First-principles data

With r²SCAN, we obtain for TiGeSi(010) surface [Cmcm, orthorhombic] (Ge-terminated, with Ti beneath) an outer atoms move out from slab middle (Ge) of -0.07 Å.

Calculations on Ni5O6(110) surface [C2/m, monoclinic] (O-terminated, with Ni beneath) with r²SCAN yield an outer atoms move out from slab middle (O) of -0.18 Å.

With r²SCAN, we obtain for ZnDyPO(10-14) surface [R-3m, rhombohedral] (ZnO-terminated, with P beneath) an outer atoms move out from slab middle (O) of -0.27 Å and an outer atoms move out from slab middle (Zn) of -0.34 Å.

With r2SCAN+rVV10, we obtain for the (201) surface of La4AsP3 [Cmmm] (ending in La4AsP3 over La4AsP3) an outer atoms move out from slab middle (La) of -0.08 Å, an outer atoms move out from slab middle (P) of -0.07 Å and an outer atoms move out from slab middle (As) of 0.02 Å.

With r²SCAN, we obtain for Mo2RuS4(100) surface [P-1, triclinic] (S-terminated, with MoS beneath) an outer atoms move out from slab middle (S) of 0.04 Å.

With r2SCAN+U, we obtain for NiCaP2O7(101) surface [P-1, triclinic] (O-terminated, with Ni beneath) an outer atoms move out from slab middle (O) of 0.04 Å.

Calculations on the (001) surface of SrYAgTe3 [Cmcm] (ending in half a plane of SrAgTe over Te) with r2SCAN+rVV10 yield an outer atoms move out from slab middle (Sr) of -0.67 Å, an outer atoms move out from slab middle (Te) of 0.28 Å and an outer atoms move out from slab middle (Ag) of -0.33 Å.

Calculations on GaCo3(100) surface [Pmmn, orthorhombic] (GaCo3-terminated, with GaCo3 beneath) with r²SCAN yield an outer atoms move out from slab middle (Co) of -0.08 Å and an outer atoms move out from slab middle (Ga) of 0.27 Å.

Calculations on half-Heusler BiPdYb(100) surface (terminated by a half layer of Pd, with YbBi beneath) with r2SCAN+rVV10 yield an outer atoms move out from slab middle (Pd) of -0.34 Å.

Calculations on RhSrSi2(10-1) surface [P2_1/m, monoclinic] (Sr-terminated, with Rh beneath) with r²SCAN yield an outer atoms move out from slab middle (Sr) of 0.00 Å.

With r²SCAN, we obtain for MnNdPO(101) surface [P4/nmm, tetragonal] (P-terminated, with MnO beneath) an outer atoms move out from slab middle (P) of -0.10 Å.

Calculations on HfMgN2(10-17) surface [R-3m, rhombohedral] (terminated by a half layer of Mg, with N beneath) with r²SCAN yield an outer atoms move out from slab middle (Mg) of -0.10 Å.

With r²SCAN, we obtain for Cu2MgY2(201) surface [P4/mbm, tetragonal] (Cu-terminated, with Y beneath) an outer atoms move out from slab middle (Cu) of -0.22 Å.

With r²SCAN, we obtain for Ni3CoSi4(012) surface [P2_1/m, monoclinic] (terminated by 4 Si, with CoNi3 beneath) an outer atoms move out from slab middle (Si) of -0.21 Å.

Calculations on the (100) surface of orthorhombic Ca2Si [Pnma] (ending in Ca over Ca and 2 Si) with r²SCAN yield an outer atoms move out from slab middle (Ca) of -0.36 Å.

Calculations on Cr2Ba2CsF11(101) surface [I4/mmm, tetragonal] (terminated by a half layer of Cs, with 2 F beneath) with r2SCAN+U yield an outer atoms move out from slab middle (Cs) of -0.47 Å.

With r²SCAN, we obtain for W2InLiO8(110) surface [C2/c, monoclinic] (O-terminated, with O beneath) an outer atoms move out from slab middle (O) of 0.04 Å.

With r2SCAN+rVV10, we obtain for the (100) surface of Bi2OS2 [C2/m] (ending in S over Bi) an outer atoms move out from slab middle (S) of -0.03 Å.

With r²SCAN, we obtain for the (11-3) surface of NaLa2OsO6 [P21/c] (ending in O over 2 O) an outer atoms move out from slab middle (O) of -0.19 Å.

Calculations on Pd7Ca3Si4(001) surface [C2/m, monoclinic] (terminated by a half layer of Pd, with Pd and Ca beneath) with r²SCAN yield an outer atoms move out from slab middle (Pd) of -0.27 Å.

Calculations on PdCuOSe(211) surface [P4/nmm, tetragonal] (terminated by a half layer of Cu, with PdO beneath) with r²SCAN yield an outer atoms move out from slab middle (Cu) of -1.65 Å.

Calculations on AlCu2S3(010) surface [Imm2, orthorhombic] (CuS-terminated, with AlS beneath) with r²SCAN yield an outer atoms move out from slab middle (S) of 0.11 Å and an outer atoms move out from slab middle (Cu) of -0.50 Å.

With r²SCAN, we obtain for stannite SnZnCu2Se4(001) surface (terminated by a half layer of Cu, with 2 Se beneath) an outer atoms move out from slab middle (Cu) of -1.16 Å.

With r²SCAN, we obtain for the (10-11) surface of Mo3Se4 [R-3] (ending in Se over Se and Mo) an outer atoms move out from slab middle (Se) of 0.00 Å.

Calculations on MgSnB2O6(01-12) surface [R-3, rhombohedral] (terminated by a half layer of B2O2, with 2 O beneath) with r²SCAN yield an outer atoms move out from slab middle (B) of -0.55 Å and an outer atoms move out from slab middle (O) of -0.16 Å.

With r2SCAN+U, we obtain for MoNaRb2F6(111) surface [Fm-3m, cubic] (terminated by a half layer of Na, with RbF3 beneath) an outer atoms move out from slab middle (Na) of -0.22 Å.

With r2SCAN+rVV10, we obtain for hexagonal antiperovskite BiBa3N(11-20) surface (Ba-terminated, with BaBiN beneath) an outer atoms move out from slab middle (Ba) of -0.24 Å.

Calculations on Bi2Mg2Ba(10-11) surface [P-3m1, trigonal] (Mg-terminated, with Bi beneath) with r2SCAN+rVV10 yield an outer atoms move out from slab middle (Mg) of -0.52 Å.

Calculations on the (110) surface of Rb3Cu2Cl7 [Ccce] (ending in Cl (out of RbCl2) over RbCl (out of RbCl2) and Cl) with r2SCAN+rVV10 yield an outer atoms move out from slab middle (Cl) of -0.01 Å.

Calculations on alpha-UO4H2(010) surface (OH-terminated, with O beneath) with r2SCAN+rVV10 yield an outer atoms move out from slab middle (O) of 0.00 Å and an outer atoms move out from slab middle (H) of 0.00 Å.

With r²SCAN, we obtain for MgSiAsP(010) surface [Cc, monoclinic] (As-terminated, with Mg beneath) an outer atoms move out from slab middle (As) of 0.30 Å.

Calculations on CoMo3B3(130) surface [Cmcm, orthorhombic] (terminated by 2 B, with Mo2B beneath) with r²SCAN yield an outer atoms move out from slab middle (B) of -0.07 Å.